## cubic CoScTe (F-43m)
r2SCAN results
E_f: -0.8 eV atom⁻¹

## rhombohedral AgAu₃Sc₄O₈ (R-3m), (20-25)-oriented surface
r2SCAN results
surface energy: 1.2 J/m^2